Simulation summary

crystal	case	method	remark	result
pristine W(110)	reaction Hf(NMe2)4 → Hf(NMe2)3* + NMe2* (Hf(NMe2)4 = tetrakis(dimethylamido)hafnium) at a full inhibitor layer of aniline (bound by aniline → C6H6N* + ½ H2; 2.7 per nm²), less one molecule per cell,, supercell area 1.48 nm², p_gas = 10 Pa	transition-state theory on rev-vdW-DF2//r²SCAN+rVV10	not checked against measurements; from a constrained structure, not a true saddle; with estimated vibrations	log10 of the rate constant of the reaction from the adsorbed state in s⁻¹ (250 °C) -4.9
bare TiN(100)	reaction Ru(cymene)(chd) → Ru(chd)* + cymene* (Ru(cymene)(chd) = (1,3-cyclohexadiene)(p-cymene)ruthenium) at a full inhibitor layer of butanethiol (bound by BuSH → C4H9S* + ½ H2; 5.6 per nm²), 1.78 nm² cell, gas at 10 Pa	transition-state theory on optB88-vdW//r²SCAN+rVV10	not checked against measurements; a structure isn't fully relaxed; a surface atom is drawn up, over an unknown barrier; from a constrained structure, not a true saddle; its electronic state is in doubt; the final products' energy is unknown; the reference layer relaxed to a lower form; the top may be a constrained point on the way into the layer; with estimated vibrations	log10 of the net rate per site in s⁻¹, ignoring competing reactions (150 °C) -96.8; log10 of the net rate per site in s⁻¹, ignoring competing reactions (250 °C) -78.8; log10 of the net rate per site in s⁻¹, ignoring competing reactions (350 °C) -66.5
bare Cu(111)	reaction [C4H9S]* + RuCpEt(CO)2 → Et* + [C4H9S]Ru(C5H5)(CO)2 (RuCpEt(CO)2 = dicarbonyl(cyclopentadienyl)(ethyl)ruthenium) at a full inhibitor layer of butanethiol (bound by BuSH → C4H9S* + ½ H2; 6.1 per nm²), less one molecule per cell,, 1.48 nm² cell, gas at 10 Pa	transition-state theory on optB88-vdW//r²SCAN+rVV10	not checked against measurements; from a constrained structure, not a true saddle; with estimated vibrations	log10 of the rate constant of the reaction from the adsorbed state in s⁻¹ (250 °C) -30.5
methyl-functionalized amorphous SiO₂ (model of SiOCH) with 2.8 Si-CH₃/nm² and 1.4 OH/nm²	reaction Ru(acac)2(CO)2 → Ru(acac)2(CO)* + CO (Ru(acac)2(CO)2 = bis(acetylacetonato)dicarbonylruthenium) at a full inhibitor layer of acetic acid (bound by AcOH + OH* → C2H3O2* + H2O; 0.7 per nm²), in-plane cell area 1.45 nm²	ωB97M-V//r²SCAN+rVV10	not checked against measurements; crowded by its periodic images; one patch of a glass that a learned potential made; the slab may have a lower form	activation barrier (from the adsorbed state) 1.74 eV